We ran r²SCAN on SrRuBH in P4/nmm, #129 and found that its net moment is 0.00 μB per atom.
When CoVO$_4$ in Cmmm, #65 is calculated with HSE, the net moment is 0.00 μB per atom.
When NaVMoO$_6$ in P3, #143 is calculated with r²SCAN, the net moment is 0.00 μB per atom.
We ran r²SCAN on SrTh(PO$_4$)$_2$ in P-1, #2 and found that its net moment is 0.00 μB per atom.
When K$_3$Be$_2$F$_7$ in P2$_1$/c, #14 is calculated with r2SCAN+rVV10, the net moment is 0.00 μB per atom.
When Cs4Na3Ac7O14 in P3m1 is calculated with r²SCAN, the net moment is 0.00 μB per atom.
When Na2PtS2 in Immm is calculated with r2SCAN+rVV10, the net moment is 0.00 μB per atom.
We ran r2SCAN+rVV10 on thallium bismuth selenide (TlBiSe$_2$) in P3m1, #156 and found that its net moment is 0.00 μB per atom.
We ran r2SCAN+rVV10 on ordered SnI$_{1.5}$Br$_{0.5}$ in R-3m, #166 and found that its net moment is 0.00 μB per atom.
When Ta$_2$NSe$_2$ in P-3m1, #164 is calculated with optB86b-vdW, the net moment is 0.00 μB per atom.
When TiGeTe$_4$ in Cmc2$_1$, #36 is calculated with r2SCAN+rVV10, the net moment is 0.00 μB per atom.
When ZrCuSiAs-type LaZnAsO is calculated with r²SCAN, the net moment is 0.00 μB per atom.
We ran r2SCAN+rVV10 on Pb$_2$OF$_2$ in P4$_2$/nmc, #137 and found that its net moment is 0.00 μB per atom.
When BiInMoO$_6$ in Pca2$_1$, #29 is calculated with r²SCAN, the net moment is 0.00 μB per atom.
We ran r²SCAN on Zr$_3$TeSe$_3$ in P6$_3$/m, #176 and found that its net moment is 0.00 μB per atom.
When LuCd2 in P6/mmm is calculated with r2SCAN+rVV10, the net moment is 0.00 μB per atom.
When K3OCl in Pnma is calculated with r2SCAN+rVV10, the net moment is 0.00 μB per atom.
When NaCa2AuBi2 in P3m1 is calculated with r²SCAN, the net moment is 0.00 μB per atom.
When InHfS$_2$ in R-3m, #166 is calculated with r²SCAN, the net moment is 0.00 μB per atom.
We ran GGA-PBE on ZrNi$_3$B in Pm-3m, #221 and found that its net moment is 0.00 μB per atom.
When ScNb3Ru4 in Im-3m is calculated with r²SCAN, the net moment is 0.00 μB per atom.
We ran r2SCAN+rVV10 on SrPtAs in P6$_3$/mmc, #194 and found that its net moment is 0.00 μB per atom.
When CaIn$_3$ in Pm-3m, #221 is calculated with r²SCAN, the net moment is 0.00 μB per atom.
We ran r²SCAN on Ca$_3$Cu$_2$Al$_7$ in R-3m, #166 and found that its net moment is 0.00 μB per atom.